Calculated properties

The (01-12) surface plane of Cu1 Lu1 O2 (R-3m, No. 166) was studied in r²SCAN (remark: on (01−12), next to Lu and O), where its r2SCAN H<sub>2</sub>* dissociation barrier equals 1.00 eV, its r2SCAN H<sub>2</sub>(g) dissociative chemisorption barrier equals 0.857 eV and its TS energy for H<sub>2</sub> bond scission calculated with the r2SCAN meta-GGA equals 0.86 eV.
Within r²SCAN, the (201) surface of MgTi3N4 (Cmmm) (remark: on (201), next to N and Ti) is found to have a r2SCAN H<sub>2</sub>* dissociation barrier of 0.69 eV, a r2SCAN H<sub>2</sub>(g) dissociative chemisorption barrier of 0.622 eV, an adsorption energy ΔE<sub>ads</sub> of H<sub>2</sub> dissociated into neighboring fragments, calculated with r2SCAN of 0.39 eV and a TS energy for H<sub>2</sub> bond scission calculated with the r2SCAN meta-GGA of 0.62 eV.
The (101) surface plane of L10 FeNi (P4/mmm, No. 123) was studied in r²SCAN (remark: on (101), next to Fe), where its r2SCAN H<sub>2</sub>* dissociation barrier equals 0.05 eV and its TS energy for H<sub>2</sub> bond scission calculated with the r2SCAN meta-GGA equals -0.10 eV.
The (110) surface plane of zinc-blende magnesium selenide (F-43m, No. 216) was studied in r²SCAN (remark: on (110), next to Mg and Se), where its r2SCAN H<sub>2</sub>* dissociation barrier equals 1.52 eV, its r2SCAN H<sub>2</sub>(g) dissociative chemisorption barrier equals 1.395 eV, its adsorption energy ΔE<sub>ads</sub> of H<sub>2</sub> dissociated into neighboring fragments, calculated with r2SCAN equals 1.08 eV and its TS energy for H<sub>2</sub> bond scission calculated with the r2SCAN meta-GGA equals 1.40 eV.